trigonal Mn2CaRbI8 in P-3, No. 147; r2SCAN+U+rVV10; volume 41.2 Å³/atom
orthorhombic Cu2Pd6Ni in Fmmm, No. 69; r2SCAN; magnetisation 0.19 T; spin polarisation at Fermi level -30 %
Pt6Ge5 in P21/m; r2SCAN; elastic constant (C11) 238 GPa; elastic constant (C12) 139 GPa; elastic constant (C13) 119 GPa; elastic constant (C22) 200 GPa; elastic constant (C23) 130 GPa; elastic constant (C33) 295 GPa
monoclinic TlKRb2Cl6 in P21/c, No. 14; r2SCAN+rVV10 shifted to the HSE06 gap; onset of direct absorption at 1 per μm 4.04 eV; calculated onset above band gap 0.15 eV; onset of direct absorption at 10 per μm 4.18 eV; direct absorption at 589 nm 0.00 per μm; efficiency of an ideal solar cell 0.5 μm thick by direct absorption 0.0 %
HfTa3Fe8 in R3m; r2SCAN; states at the Fermi level 0.86 per eV per atom
tetragonal BiLa2Sb4 in P-4m2, No. 115; r2SCAN+rVV10; formation energy -0.81 eV/atom
tetragonal Au3Rb7O2 in I4/mmm, No. 139; r2SCAN; hole mass (in the ab plane) 1.1 m_e
monoclinic Sn4Mg3Ba2 in C2/m, No. 12, 119Sn Mössbauer spectrum; r2SCAN; mean isomer shift against CaSnO3 or SnO2 1.98 mm/s
orthorhombic Ga2ZnIr in Cmcm, No. 63; r2SCAN; mean Bader basin volume (Ir) 20.2 Å³; mean Bader basin volume (Zn) 12.6 Å³; mean Bader basin volume (Ga) 13.8 Å³
ScSeS in P-1; r2SCAN+SOC; valence spin splitting 0.00 meV; valence spin splitting coefficient α 0.00 eV Å; conduction spin splitting 0.00 meV; conduction spin splitting coefficient α 0.00 eV Å
Ta4CN3 in Pm-3m; r2SCAN; formation energy -0.91 eV/atom
tetragonal NiCaPN in P4/nmm, No. 129; r2SCAN; interband ε2 (0.5 eV) 26; interband ε2 (0.75 eV) 6.4; interband ε2 (1 eV) 3.6; interband ε2 (1.25 eV) 3.0; interband ε2 (1.5 eV) 2.4; interband ε2 (2 eV) 1.5
rhombohedral Bi2AgK5 in R-3m, No. 166; r2SCAN+SOC; valence spin splitting 0.00 meV; valence spin splitting coefficient α 0.00 eV Å; conduction spin splitting 0.00 meV; conduction spin splitting coefficient α 0.00 eV Å
cebaite Ba3Ce2C5O15F2; r2SCAN+U; electron density of states mass 19 m_e; effective density of conduction states at 300 K 2.2e+21 per cm³; distance to the next conduction band of its spin 0.00 eV; distance to the conduction bottom of the other spin 0.87 eV; hole density of states mass 27 m_e; effective density of valence states at 300 K 3.4e+21 per cm³
monoclinic C13H12ClN3O4 in C2/c, No. 15; HSE06; calculated least direct gap 2.51 eV; calculated band gap with spin-orbit coupling 2.50 eV
tetragonal MnFr2F5 in P4/mmm, No. 123; r2SCAN+U; distance to the next valence band of its spin 1.31 eV
monoclinic MoNb3O8 in Cm, No. 8; r2SCAN+U; formation energy -2.65 eV/atom
trigonal RuCaNaCl6 in P-31c, No. 163; r2SCAN+rVV10; energy above hull 35 meV/atom; cohesive energy 3.74 eV/atom; density 2.87 g/cm³
NaPr2RuO6 in P21/c; r2SCAN; mean spins with what they induce (Ru) 3 μB
C2H4N8O6 in P-1; r2SCAN+rVV10; electron mass (at 6° from the normal to the bc plane) 9.0 m_e; electron mass (at 12° from b) 34 m_e
tetragonal Ag2N4H12SO4 in P-421c, No. 114; r2SCAN+rVV10; volume 9.5 Å³/atom
tetragonal ZnAg4Ba5 in P4/mmm, No. 123; r2SCAN; mean Bader basin volume (Ba) 30.4 Å³; mean Bader basin volume (Ag) 37.8 Å³; mean Bader basin volume (Zn) 36.2 Å³
CoPd8 in I4/mmm; r2SCAN; mean Bader charge (Co) 0.64 e; mean Bader charge (Pd) -0.08 e
monoclinic VGa2Br8 in C2/m, No. 12; r2SCAN+U+rVV10; bulk modulus 12 GPa